The initial uptake of bis(cyclopentadienyl)cobalt with no inhibitor on bare Cu(111) vs. amorphous Si3N4 (4.3 nm⁻² NH2, 4.3 nm⁻² NH) (precursor at 10 Pa) was studied in transition-state theory on rev-vdW-DF2//r2SCAN+rVV10 (no better than guessing on published processes) (remark: this method missed its lab check on sticking probabilities; first steps on ideal surfaces, not a film's selectivity; one patch of a glass that a learned potential made; the slab has a lower form; this approach missed its lab check on selectivity; uptake on Cu(111) may be too high; uptake on Si3N4 may be too low), where its decadic logarithm of the uptake rate ratio r(Cu(111))/r(Si3N4) at 150 °C equals 14.1, its decadic logarithm of the uptake rate ratio r(Cu(111))/r(Si3N4) at 250 °C equals 11.2 and its decadic logarithm of the uptake rate ratio r(Cu(111))/r(Si3N4) at 350 °C equals 8.6.